DFT results

TaSi2 (P6222), dissolved Ag, rich limits set by the pure elements or spontaneous vacancies, ignoring other compounds / r2SCAN meta-GGA (remark: this method missed its lab check) / Ta-rich equilibrium activation enthalpy of diffusion via V_Si, with its most stable site as the zero of energy 2.22 eV / activation energy for Si-vacancy-mediated diffusion at equilibrium under Si-rich conditions, referenced to the most stable site 2.91 eV